According to r2SCAN+rVV10, the reaction H2S → SH* + H* (dissociative adsorption) on Ru(0001), with a quarter layer of O in hcp hollows (2×2) (1.01 nm² cell) has a QTAIM (Bader) charge of the reacting Ru atom at the transition state of 0.08 e, a QTAIM (Bader) charge of the reacting O atom at the transition state of -1.04 e, a QTAIM (Bader) charge of the reacting S atom at the transition state of -0.27 e and a QTAIM (Bader) charge of the reacting H atom at the transition state of 0.44 e.